[HSE06] orthorhombic LaTaO4 (lanthanum tantalate) (Cmc2_1, #36), Ir dopant on a Ta site, 1 in 4 (remark: doubtful: two programs disagree under PBEsol): largest spin moment on one atom = 0.944 μB
[HSE06] cubic NiPdScMg (F-43m, #216), neutral missing Mg atom, 32-atom cell: density of states within about 0.4 eV of the Fermi level = 0.489 states/eV per atom
[r2SCAN] tetragonal AlCu7Y2 (P-4m2, #115), Fe dopant on a Cu site (site 2 of 5), 1 in 28 (remark: doubtful): net spin moment of the cell = 2.26 μB
[HSE06] trigonal PtNi(11-20) (P3m1, #156), 5.3 Å film: theoretical band gap = 0.0 eV [measured: bulk Pt0.5Ni0.5 (alloy, disordered fcc, Fm-3m): band gap 0 eV (a metal, no gap)]
[r²SCAN+D3(BJ)] orthorhombic Sn3Si6C (Imm2, #44): formation energy = 0.4 eV per atom
[r²SCAN+rVV10] monoclinic ordered HfS1.2Se0.8 (C2/m, #12), two-dimensional crystal, 2 layers: cleavage energy = 0.3 J/m²
[PET-OMat-S (machine-learned potential)] Y5CS5 (C2/m), (010) surface, 8.1 Å film: surface energy = 0.6 J/m²
[LDA] tetragonal Cu4Ni(110) (I4/m, #87), 4.0 Å film: work function = 4.8 eV
[HSE06] cubic TaHfK2O6 (Fm-3m, #225), Cs dopant on a K site, 1 in 8: substitution energy = 1.3 eV
[HSE06] orthorhombic AlKSeTe (I2_12_12_1, #24): shear modulus (Hill average) = 9.00 GPa, Young's modulus (Hill average) = 23.77 GPa, Poisson's ratio (Hill average) = 0.320, longitudinal speed of sound in a polycrystal = 3.151 km/s, transverse speed of sound in a polycrystal = 1.621 km/s, elastic Debye temperature = 168.4 K
[rVV10] monoclinic ordered Sn0.5Ge0.5S0.5Se1.5 (P2_1/m, #11) (remark: doubtful: it relaxed to a cell whose proportions differ from the given one's by over 8%): shear modulus (Hill average) = 16.04 GPa, Young's modulus (Hill average) = 41.66 GPa, Poisson's ratio (Hill average) = 0.298
[PBEsol] orthorhombic Au3Sc(001) (Pmmn, #59), 14.9 Å film: work function = 4.6 eV
[GFN1-xTB (tight binding)] B8N3P4As (Pmm2), neutral B vacancy (site 2 of 6), 64-atom cell (remark: doubtful): theoretical widest gap near the Fermi level = 1.689 eV
[r2SCAN] monoclinic ZnMg2N2(100) (C2/m, #12), 13.9 Å film: ionization potential = 4.3 eV
[MS2] 3R-TaSe2 (R3m), In substituting for Ta, 25% In: density of states within about 0.4 eV of the Fermi level = 0.364 states/eV per atom
[TM] Sc5Te3 (P-31m), Lu substituting for Sc (5-fold site), 1 in 30: density of states within about 0.4 eV of the Fermi level = 0.861 states/eV per atom